## Mo₄IrRhAl₆ [P3̄m1, trigonal]
PET-OMAD-S (machine-learned potential) results
formation energy: -0.41 eV per atom

## Y2PdMn3Sn4 [P-4m2], on the lattice of Y2PdMn3Ga4
HSE12 results
net magnetic moment μ: 1.29 μB per atom

## In4Al2NAs5 [P3m1]
DFT (r2SCAN) results
volume: 24.2 Å³ per atom

## In₄PAsSb₂ [P4̄m2, tetragonal]
PET-OMat-S (machine-learned potential) results
volume: 32.2 Å³ per atom

## TiNiCo₂ [P4/mmm, tetragonal]
DFT (PBEsol) results
remark: without LO-TO splitting
ω_max(Γ): 287 cm⁻¹

## BeZn₄Se₂Te₃ [R3m, rhombohedral]
SevenNet-0 (machine-learned potential) results
volume: 25.7 Å³ per atom

## Cl [Pbca, orthorhombic]
r²SCAN+D3(BJ) results
electron band mass: 1.83 m₀

## Cs₂NaBi [P6₃/mmc, hexagonal]
DFT (PBEsol) results
min. optical phonon freq. at Γ (imag. as negative): 26.44 cm⁻¹

## Zr₄GaSi [I422, tetragonal]
HSE12 results
electronic DOS in a window of about ±0.2 eV centered on the Fermi energy: 0.518 states/eV per atom
VRH shear modulus G: 87.19 GPa
VRH Young's modulus: 211.9 GPa
C11: 215.2 GPa
C12: 63.67 GPa
C13: 77.80 GPa

## RuGe₃O₈ [Immm, orthorhombic]
MS2 results
harmonic mean of the directional hole effective masses: 2.057 m₀
maximum site-projected spin moment: 1.436 Bohr magnetons

## NbHf₂TaSi₄ [Pmmm, orthorhombic]
PET-OMAD-S (machine-learned potential) results
VRH shear modulus G: 52.13 GPa
VRH Young's modulus: 140.6 GPa
Poisson's ratio from the Hill-averaged bulk and shear moduli: 0.348
polycrystalline longitudinal sound velocity: 4.865 km/s
transverse acoustic velocity v_T in polycrystalline form: 2.348 km/s
θ_D^el: 309.8 K

## Cr₂Mn₃Al [P4/mmm, tetragonal], at 7.5 GPa
SCAN results
electronic DOS in a window of about ±0.2 eV centered on the Fermi energy: 0.463 states/eV per atom